Computed values

formula	symmetry	functional	result
ordered Sn0.25Si0.25Ge0.5O2	P2	DFT (PBEsol)	bulk modulus K 237 GPa
YInSi2O7	C2	DFT (PBEsol)	G_VRH 58.84 GPa; Hill Young's modulus E_H 155.7 GPa; highest Γ-point phonon frequency of the simulation cell 1064 1/cm; energy of mixing ΔE_mix (reference states: Y2Si2O7 and In2Si2O7, both in space group C2/m) 5.560 meV atom⁻¹; Poisson's ratio (Voigt–Reuss–Hill average) 0.323; speed of sound (longitudinal, polycrystalline) 7.072 km s⁻¹